According to r2SCAN, an O atom (bonded to 3 In; to 3 In and 1 Zn without the defect; 3.19 Å from the defect) at interstitial H (charge +1; as a hydroxyl; nearest metals Zn at 2.3 Å, Zn at 2.4 Å, Zn at 2.5 Å, Zn at 2.6 Å and In at 2.8 Å) in amorphous In-Ga-Zn-O (In:Ga:Zn = 1:3:6) (remark: not checked against measurements; a learned potential made the glass; includes a lasting rearrangement of the glass; without the cell's charged background, about 0.2 eV higher per unit of positive charge; with the core hole its sign may differ) has an initial-state O 1s binding-energy shift (relative to its element's mean in the defect-free film) of -0.45 eV and an initial-state O 1s binding-energy shift (relative to the same atom without the defect) of -0.13 eV.

At the r2SCAN level, an O atom (neighbours In at 2.05 Å (which has 6 O), In at 2.19 Å (5 O), In at 2.21 Å (6 O); 3.93 Å from the defect) at an O vacancy holding one H (charge -1; as H on metal; the missing O was bonded to 1 In and 2 Ga; nearest metals Ga at 1.7 Å, Ga at 1.9 Å, In at 2.2 Å, In at 3.2 Å and Ga at 3.5 Å) in amorphous indium-gallium oxide (1:2 In:Ga) (remark: not checked against measurements; a learned potential made the glass; the structure isn't a minimum in HSE06; metals trap two of the electrons, and in HSE06 such forms are almost never as stable as charge +1; without the cell's charged background, about 0.2 eV higher per unit of positive charge; with the core hole its sign may differ) shows an initial-state O 1s binding-energy shift (relative to its element's mean in the defect-free film) of -0.66 eV and an initial-state O 1s binding-energy shift (relative to the same atom without the defect) of -0.67 eV.

At the r2SCAN level, an O atom (bonded to 2 Ga and 1 Zn; 3.25 Å from the defect) at an O vacancy with one H 3.9 Å away (charge -1; as H on metal; the missing O was bonded to 4 Zn; the metals nearest to the vacant site are Zn at 1.6 Å, Zn at 1.8 Å, Zn at 1.9 Å, Zn at 2.1 Å and Zn at 2.9 Å) in amorphous Ga-Zn oxide (Ga:Zn = 1:2) (remark: not checked against measurements; a learned potential made the glass; it may ionize in a larger cell; metals trap two of the electrons, and in HSE06 such forms are almost never as stable as charge +1; without the cell's charged background, about 0.2 eV higher per unit of positive charge; with the core hole its sign may differ) shows an initial-state O 1s binding-energy shift (relative to its element's mean in the defect-free film) of -0.14 eV and an initial-state O 1s binding-energy shift (relative to the same atom without the defect) of 0.21 eV.

According to r2SCAN, an O atom (bonded to 1 In and 3 Zn; 2.41 Å from the defect) at an O vacancy holding one H (charge -1; as H on metal; the missing O was bonded to 3 In and 1 Zn; nearest metals In at 1.6 Å, In at 2.0 Å, Zn at 2.3 Å, In at 2.7 Å and In at 3.6 Å) in amorphous In-Zn oxide (In:Zn = 1:3) (remark: not checked against measurements; a learned potential made the glass; it may ionize in a larger cell; metals trap two of the electrons, and in HSE06 such forms are almost never as stable as charge +1; without the cell's charged background, about 0.2 eV higher per unit of positive charge; with the core hole its sign may differ) has an initial-state O 1s binding-energy shift (relative to its element's mean in the defect-free film) of -0.31 eV and an initial-state O 1s binding-energy shift (relative to the same atom without the defect) of -0.20 eV.

According to r2SCAN, an O atom (bonded to 3 In; 1.79 Å from the defect) at interstitial H (charge +1; as a hydroxyl; nearest metals Zn at 2.5 Å, In at 2.8 Å, In at 2.9 Å, In at 2.9 Å and In at 3.0 Å) in amorphous In-Ga-Zn oxide (In:Ga:Zn = 10:1:1) (remark: not checked against measurements; a learned potential made the glass; without the cell's charged background, about 0.2 eV higher per unit of positive charge; with the core hole its sign may differ) has an initial-state O 1s binding-energy shift (relative to its element's mean in the defect-free film) of 0.22 eV and an initial-state O 1s binding-energy shift (relative to the same atom without the defect) of 0.39 eV.

According to r2SCAN, an O atom (bonded to 1 In and 3 Zn; 3.00 Å from the defect) at an O vacancy holding one H (charge -1; as H on metal; the missing O was bonded to 2 In and 2 Zn; nearest metals In at 2.0 Å, Zn at 2.0 Å, In at 2.1 Å, Zn at 2.3 Å and Ga at 3.4 Å) in amorphous In-Ga-Zn oxide (In:Ga:Zn = 2:1:2) (remark: not checked against measurements; a learned potential made the glass; it may ionize in a larger cell; metals trap two of the electrons, and in HSE06 such forms are almost never as stable as charge +1; without the cell's charged background, about 0.2 eV higher per unit of positive charge; with the core hole its sign may differ) has an initial-state O 1s binding-energy shift (relative to its element's mean in the defect-free film) of -0.12 eV and an initial-state O 1s binding-energy shift (relative to the same atom without the defect) of 0.01 eV.

At the r2SCAN level, an O atom (bonded to 2 In and 2 Ga; to 2 In and 1 Ga without the defect; 3.46 Å from the defect) at interstitial H (charge -1; as a hydroxyl; nearest metals Ga at 2.5 Å, In at 2.7 Å, Ga at 2.7 Å, In at 2.9 Å and Ga at 3.1 Å) in amorphous In-Ga-Zn oxide (In:Ga:Zn = 3:1:1) (remark: not checked against measurements; a learned potential made the glass; it may ionize in a larger cell; metals trap two of the electrons, and in HSE06 such forms are almost never as stable as charge +1; includes a lasting rearrangement of the glass; without the cell's charged background, about 0.2 eV higher per unit of positive charge; with the core hole its sign may differ) shows an initial-state O 1s binding-energy shift (relative to its element's mean in the defect-free film) of 0.10 eV and an initial-state O 1s binding-energy shift (relative to the same atom without the defect) of 0.44 eV.

According to r2SCAN, an O atom (bonded to 1 In, 1 Ga and 2 Zn; 3.04 Å from the defect) at an O vacancy (charge +2; the missing O was bonded to 2 In and 2 Zn; nearest metals Zn at 2.1 Å, In at 2.2 Å, In at 2.3 Å, Zn at 2.5 Å and Ga at 2.7 Å) in InGaZnO4 quenched into the amorphous state at 3 K ps⁻¹ (remark: not checked against measurements; a learned potential made the glass; includes a lasting rearrangement of the glass; without the cell's charged background, about 0.2 eV higher per unit of positive charge; with the core hole its sign may differ) has an initial-state O 1s binding-energy shift (relative to its element's mean in the defect-free film) of 0.63 eV and an initial-state O 1s binding-energy shift (relative to the same atom without the defect) of -0.01 eV.

According to r2SCAN, an O atom (bonded to 2 In and 1 Ga; 3.18 Å from the defect) at interstitial H (charge -1; as a hydroxyl; nearest metals Ga at 2.4 Å, Ga at 2.7 Å, In at 2.7 Å, Ga at 2.8 Å and In at 3.2 Å) in amorphous indium-gallium oxide (1:5 In:Ga) (remark: not checked against measurements; a learned potential made the glass; it may ionize in a larger cell; metals trap two of the electrons, and in HSE06 such forms are almost never as stable as charge +1; without the cell's charged background, about 0.2 eV higher per unit of positive charge; with the core hole its sign may differ) has an initial-state O 1s binding-energy shift (relative to its element's mean in the defect-free film) of -1.14 eV and an initial-state O 1s binding-energy shift (relative to the same atom without the defect) of 0.15 eV.

At the r2SCAN level, an O atom (bonded to 2 In and 1 Ga; 3.96 Å from the defect) at interstitial H (charge -1; as a hydroxyl; nearest metals Ga at 2.4 Å, In at 2.7 Å, Ga at 2.8 Å, Ga at 3.0 Å and Ga at 3.0 Å) in amorphous In-Ga-Zn-O (In:Ga:Zn = 3:2:1) (remark: not checked against measurements; a learned potential made the glass; metals trap two of the electrons, and in HSE06 such forms are almost never as stable as charge +1; without the cell's charged background, about 0.2 eV higher per unit of positive charge; with the core hole its sign may differ) shows an initial-state O 1s binding-energy shift (relative to its element's mean in the defect-free film) of -0.41 eV and an initial-state O 1s binding-energy shift (relative to the same atom without the defect) of 0.40 eV.

At the r2SCAN level, an O atom (bonded to 3 Ga; 3.75 Å from the defect) at interstitial H (charge +1; as a hydroxyl; nearest metals Zn at 2.3 Å, Ga at 2.4 Å, Zn at 2.8 Å, Ga at 3.0 Å and Ga at 3.1 Å) in amorphous gallium-zinc oxide (2:1 Ga:Zn) (remark: not checked against measurements; a learned potential made the glass; without the cell's charged background, about 0.2 eV higher per unit of positive charge; with the core hole its sign may differ) shows an initial-state O 1s binding-energy shift (relative to its element's mean in the defect-free film) of 0.61 eV and an initial-state O 1s binding-energy shift (relative to the same atom without the defect) of -0.03 eV.

According to r2SCAN, an O atom (bonded to 1 In and 3 Ga; 2.77 Å from the defect) at an O vacancy holding two H (charge +2; as one H on metal and a hydroxyl; the missing O was bonded to 3 Ga and 1 Zn; nearest metals Ga at 1.8 Å, Ga at 2.0 Å, Ga at 2.4 Å, Zn at 2.7 Å and Ga at 3.5 Å) in amorphous In-Ga-Zn-O (In:Ga:Zn = 1:4:1) (remark: not checked against measurements; a learned potential made the glass; without the cell's charged background, about 0.2 eV higher per unit of positive charge; with the core hole its sign may differ) has an initial-state O 1s binding-energy shift (relative to its element's mean in the defect-free film) of -0.15 eV and an initial-state O 1s binding-energy shift (relative to the same atom without the defect) of -0.04 eV.

According to r2SCAN, an O atom (bonded to 3 Ga; 3.77 Å from the defect) at an O vacancy holding one H (charge +1; as H on metal; the missing O was bonded to 2 Ga and 1 Zn; nearest metals Ga at 2.0 Å, Ga at 2.0 Å, Zn at 2.6 Å, Ga at 3.1 Å and Ga at 3.3 Å) in amorphous gallium-zinc oxide (5:1 Ga:Zn) (remark: not checked against measurements; a learned potential made the glass; without the cell's charged background, about 0.2 eV higher per unit of positive charge; with the core hole its sign may differ) has an initial-state O 1s binding-energy shift (relative to its element's mean in the defect-free film) of 0.60 eV and an initial-state O 1s binding-energy shift (relative to the same atom without the defect) of 0.01 eV.

According to r2SCAN, an O atom (bonded to 1 In and 2 Ga; 3.93 Å from the defect) at interstitial H (charge -1; as H on metal; nearest metals Ga at 1.6 Å, Ga at 2.3 Å, Ga at 2.5 Å, Ga at 2.7 Å and Ga at 3.0 Å) in amorphous In-Ga-Zn-O (In:Ga:Zn = 2:3:1) (remark: not checked against measurements; a learned potential made the glass; usually not the lowest form at this charge; without the cell's charged background, about 0.2 eV higher per unit of positive charge; with the core hole its sign may differ) has an initial-state O 1s binding-energy shift (relative to its element's mean in the defect-free film) of -0.54 eV and an initial-state O 1s binding-energy shift (relative to the same atom without the defect) of -0.02 eV.

According to r2SCAN, an O atom (bonded to 1 In, 1 Ga and 1 Zn; 2.75 Å from the defect) at an O vacancy holding one H (charge -1; as H on metal; the missing O was bonded to 2 In, 1 Ga and 1 Zn; nearest metals Zn at 2.0 Å, In at 2.2 Å, In at 2.3 Å, Ga at 2.5 Å and Ga at 3.3 Å) in amorphous In-Ga-Zn-O (In:Ga:Zn = 4:1:1) (remark: not checked against measurements; a learned potential made the glass; it may ionize in a larger cell; metals trap two of the electrons, and in HSE06 such forms are almost never as stable as charge +1; without the cell's charged background, about 0.2 eV higher per unit of positive charge; with the core hole its sign may differ) has an initial-state O 1s binding-energy shift (relative to its element's mean in the defect-free film) of 0.08 eV and an initial-state O 1s binding-energy shift (relative to the same atom without the defect) of 0.22 eV.

At the r2SCAN level, an O atom (bonded to 1 In, 1 Ga and 2 Zn; 3.35 Å from the defect) at an O vacancy (charge +2; the missing O was bonded to 1 Ga and 3 Zn; nearest metals Zn at 2.2 Å, Zn at 2.3 Å, Zn at 2.3 Å, Ga at 2.7 Å and Zn at 3.2 Å) in amorphous In-Ga-Zn-O (In:Ga:Zn = 1:1:2) (remark: not checked against measurements; a learned potential made the glass; without the cell's charged background, about 0.2 eV higher per unit of positive charge; with the core hole its sign may differ) shows an initial-state O 1s binding-energy shift (relative to its element's mean in the defect-free film) of 0.80 eV and an initial-state O 1s binding-energy shift (relative to the same atom without the defect) of 0.32 eV.